At the PBE+D3(BJ) level, orthorhombic NaAlTe2 (space group Amm2, No. 38) shows a DOS within ~0.4 eV of EF of 0.356 states/eV per atom. According to rev-vdW-DF2, MoTaTe4 (space group P-6m2) (remark: doubtful: the average over energy may be far from the value at the Fermi level itself, and can even change the other way) has a DOS within ~0.4 eV of EF of 0.445 states/eV per atom.